First-principles data

ligand-exchange pathway from ScCl3 + GeH4 to ScHCl2 + GeH3Cl in the gas phase by collision-limit rate theory on r2SCAN-D4//ωB97X-D3(BJ) (remark: not checked against measurements; no saddle was found, and the real rate may be far lower) => upper-bound log₁₀[k_∞(100 °C)/(cm³ molec⁻¹ s⁻¹)] -31.1, upper-bound log₁₀[k_∞(200 °C)/(cm³ molec⁻¹ s⁻¹)] -26.1, upper-bound log₁₀[k_∞(300 °C)/(cm³ molec⁻¹ s⁻¹)] -22.9, upper-bound log₁₀[k_∞(400 °C)/(cm³ molec⁻¹ s⁻¹)] -20.6
ligand-exchange pathway from ScCl3 + Ga(CH3)3 to Sc(CH3)Cl2 + Ga(CH3)2Cl in the gas phase by collision-limit rate theory on CCSD(T)//ωB97X-D3(BJ) (remark: not checked against measurements; no saddle was found, and the real rate may be far lower) => upper-bound log₁₀[k_∞(100 °C)/(cm³ molec⁻¹ s⁻¹)] -18.4, upper-bound log₁₀[k_∞(200 °C)/(cm³ molec⁻¹ s⁻¹)] -16.2, upper-bound log₁₀[k_∞(300 °C)/(cm³ molec⁻¹ s⁻¹)] -14.7, upper-bound log₁₀[k_∞(400 °C)/(cm³ molec⁻¹ s⁻¹)] -13.7
ligand-exchange pathway from WH2Cl3 + BH3 to WH3Cl2 + BH2Cl in the gas phase by collision-limit rate theory on PBE0-D3(BJ)//ωB97X-D3(BJ) (remark: not checked against measurements; no saddle was found, and the real rate may be far lower; a structure keeps a stray imaginary mode; strong spin-orbit coupling is left out) => upper-bound log₁₀[k_∞(100 °C)/(cm³ molec⁻¹ s⁻¹)] -9.9, upper-bound log₁₀[k_∞(200 °C)/(cm³ molec⁻¹ s⁻¹)] -9.7, upper-bound log₁₀[k_∞(300 °C)/(cm³ molec⁻¹ s⁻¹)] -9.6, upper-bound log₁₀[k_∞(400 °C)/(cm³ molec⁻¹ s⁻¹)] -9.5
the gas-phase ligand exchange NbH3F2 + AlH3 → NbH4F + AlH2F by collision-limit rate theory on ωB97M-V//ωB97X-D3(BJ) (remark: not checked against measurements; no saddle was found, and the real rate may be far lower; the pair may be trapped as a complex) => upper-bound log₁₀[k_∞(100 °C)/(cm³ molec⁻¹ s⁻¹)] -13.9, upper-bound log₁₀[k_∞(200 °C)/(cm³ molec⁻¹ s⁻¹)] -12.6, upper-bound log₁₀[k_∞(300 °C)/(cm³ molec⁻¹ s⁻¹)] -11.8, upper-bound log₁₀[k_∞(400 °C)/(cm³ molec⁻¹ s⁻¹)] -11.2
gas-phase ligand exchange BH(CH3)2 + BH3 → BH2CH3 + BH2CH3 by collision-limit rate theory on PBE0-D3(BJ)//ωB97X-D3(BJ) (remark: not checked against measurements; no saddle was found, and the real rate may be far lower; the pair may be trapped as a complex) => upper-bound log₁₀[k_∞(100 °C)/(cm³ molec⁻¹ s⁻¹)] -9.2, upper-bound log₁₀[k_∞(200 °C)/(cm³ molec⁻¹ s⁻¹)] -9.2, upper-bound log₁₀[k_∞(300 °C)/(cm³ molec⁻¹ s⁻¹)] -9.1, upper-bound log₁₀[k_∞(400 °C)/(cm³ molec⁻¹ s⁻¹)] -9.1
gas-phase insertion ScCp2Cl + SiF2 → Sc(SiClF2)Cp2 by collision-limit rate theory on PBE0-D3(BJ)//ωB97X-D3(BJ) (remark: the same calculation in ωB97M-V missed its lab check on rates; no saddle was found, and the real rate may be far lower; may be far slower at low pressure; the bond is only partly broken in the product) => upper-bound log₁₀[k_∞(100 °C)/(cm³ molec⁻¹ s⁻¹)] -9.5, upper-bound log₁₀[k_∞(200 °C)/(cm³ molec⁻¹ s⁻¹)] -9.5, upper-bound log₁₀[k_∞(300 °C)/(cm³ molec⁻¹ s⁻¹)] -9.4, upper-bound log₁₀[k_∞(400 °C)/(cm³ molec⁻¹ s⁻¹)] -9.4
gas-phase reaction RuH2Cl2 + H2 → RuH3Cl + HCl by collision-limit rate theory on r2SCAN-D4//ωB97X-D3(BJ) (remark: the same calculation in ωB97M-V missed its lab check on rates; no saddle was found, and the real rate may be far lower; a species has a lower, rearranged form; the pair may lose H2 instead; needs a change of spin, so may be far slower; a species is a high-lying singlet, not what would really form) => upper limit of log10 of the reaction rate constant in cm³ per molecule per second (S = 0 pathway, 100 °C, P → ∞) -27.7, upper limit of log10 of the reaction rate constant in cm³ per molecule per second (S = 0 pathway, 200 °C, P → ∞) -23.5, upper limit of log10 of the reaction rate constant in cm³ per molecule per second (S = 0 pathway, 300 °C, P → ∞) -20.9, upper limit of log10 of the reaction rate constant in cm³ per molecule per second (S = 0 pathway, 400 °C, P → ∞) -19.0
ligand-exchange pathway from Ta(C2H5)F4 + Zn(C2H5)2 to Ta(C2H5)2F3 + Zn(C2H5)F in the gas phase by collision-limit rate theory on CCSD(T)//ωB97X-D3(BJ) (remark: not checked against measurements; no saddle was found, and the real rate may be far lower; one step's saddle wasn't found in DFT) => upper-bound log₁₀[k_∞(100 °C)/(cm³ molec⁻¹ s⁻¹)] -18.9, upper-bound log₁₀[k_∞(200 °C)/(cm³ molec⁻¹ s⁻¹)] -16.9, upper-bound log₁₀[k_∞(300 °C)/(cm³ molec⁻¹ s⁻¹)] -15.6, upper-bound log₁₀[k_∞(400 °C)/(cm³ molec⁻¹ s⁻¹)] -14.7
the gas-phase protolysis ZrF4 + (CH3)3CNH2 → Zr((CH3)3CNH)F3 + HF by collision-limit rate theory on r2SCAN-D4//ωB97X-D3(BJ) (remark: the same calculation in ωB97M-V missed its lab check on rates; no saddle was found, and the real rate may be far lower) => upper-bound log₁₀[k_∞(100 °C)/(cm³ molec⁻¹ s⁻¹)] -24.4, upper-bound log₁₀[k_∞(200 °C)/(cm³ molec⁻¹ s⁻¹)] -21.4, upper-bound log₁₀[k_∞(300 °C)/(cm³ molec⁻¹ s⁻¹)] -19.5, upper-bound log₁₀[k_∞(400 °C)/(cm³ molec⁻¹ s⁻¹)] -18.1
the gas-phase ligand exchange WH3Br2 + BH3 → WH4Br + BH2Br by collision-limit rate theory on CCSD(T)//ωB97X-D3(BJ) (remark: not checked against measurements; no saddle was found, and the real rate may be far lower; one step's saddle wasn't found in DFT; the pair may be trapped as a complex; strong spin-orbit coupling is left out) => upper-bound log₁₀[k_∞(100 °C)/(cm³ molec⁻¹ s⁻¹)] -18.9, upper-bound log₁₀[k_∞(200 °C)/(cm³ molec⁻¹ s⁻¹)] -16.6, upper-bound log₁₀[k_∞(300 °C)/(cm³ molec⁻¹ s⁻¹)] -15.1, upper-bound log₁₀[k_∞(400 °C)/(cm³ molec⁻¹ s⁻¹)] -14.0
ligand-exchange pathway from TaH(CH3)3Cl + BH3 to TaH2(CH3)3 + BH2Cl in the gas phase by collision-limit rate theory on r2SCAN-D4//ωB97X-D3(BJ) (remark: not checked against measurements; no saddle was found, and the real rate may be far lower; the pair may be trapped as a complex) => upper-bound log₁₀[k_∞(100 °C)/(cm³ molec⁻¹ s⁻¹)] -19.1, upper-bound log₁₀[k_∞(200 °C)/(cm³ molec⁻¹ s⁻¹)] -16.7, upper-bound log₁₀[k_∞(300 °C)/(cm³ molec⁻¹ s⁻¹)] -15.1, upper-bound log₁₀[k_∞(400 °C)/(cm³ molec⁻¹ s⁻¹)] -14.0
ligand-exchange pathway from TaHCl4 + BH3 to TaH2Cl3 + BH2Cl in the gas phase by collision-limit rate theory on r2SCAN-D4//ωB97X-D3(BJ) (remark: not checked against measurements; no saddle was found, and the real rate may be far lower; the pair may be trapped as a complex) => upper-bound log₁₀[k_∞(100 °C)/(cm³ molec⁻¹ s⁻¹)] -15.3, upper-bound log₁₀[k_∞(200 °C)/(cm³ molec⁻¹ s⁻¹)] -13.8, upper-bound log₁₀[k_∞(300 °C)/(cm³ molec⁻¹ s⁻¹)] -12.9, upper-bound log₁₀[k_∞(400 °C)/(cm³ molec⁻¹ s⁻¹)] -12.2
ligand-exchange pathway from Hf(CH3)3Cl + Al(CH3)3 to Hf(CH3)4 + Al(CH3)2Cl in the gas phase by collision-limit rate theory on r2SCAN-D4//ωB97X-D3(BJ) (remark: not checked against measurements; no saddle was found, and the real rate may be far lower) => upper-bound log₁₀[k_∞(100 °C)/(cm³ molec⁻¹ s⁻¹)] -15.6, upper-bound log₁₀[k_∞(200 °C)/(cm³ molec⁻¹ s⁻¹)] -14.2, upper-bound log₁₀[k_∞(300 °C)/(cm³ molec⁻¹ s⁻¹)] -13.3, upper-bound log₁₀[k_∞(400 °C)/(cm³ molec⁻¹ s⁻¹)] -12.7
ligand-exchange pathway from ScH2Cl + BH3 to ScH3 + BH2Cl in the gas phase by collision-limit rate theory on CCSD(T)//ωB97X-D3(BJ) (remark: not checked against measurements; no saddle was found, and the real rate may be far lower; the pair may be trapped as a complex) => upper-bound log₁₀[k_∞(100 °C)/(cm³ molec⁻¹ s⁻¹)] -28.8, upper-bound log₁₀[k_∞(200 °C)/(cm³ molec⁻¹ s⁻¹)] -24.6, upper-bound log₁₀[k_∞(300 °C)/(cm³ molec⁻¹ s⁻¹)] -21.9, upper-bound log₁₀[k_∞(400 °C)/(cm³ molec⁻¹ s⁻¹)] -20.0